{"formula": "LaYV2O8", "sg": "I-4m2", "xc": "HSE06", "calculated energy band gap [eV]": 4.5}
{"formula": "Li2TaNbO6", "sg": "R-3", "case": "+0.8% equibiaxial strain in (0001)", "xc": "PBE", "calculated energy band gap [eV]": 2.8}
{"formula": "AuAg2Bi", "sg": "P-6m2", "xc": "MACE-MPA-0 (machine-learned potential)", "K0 [GPa]": 64}
{"formula": "LiGaSe2", "sg": "P-4m2", "case": "ordered Pm structure with 67% unlike-atom pairs", "xc": "PBEsol", "crystal density [g/cm3]": 4.234, "average nearest-neighbour interatomic distance [Å]": 2.451, "measured": "LiGaSe2 (Pna21): density 4.24 g/cm³ (single crystal, calculated from X-ray cell)"}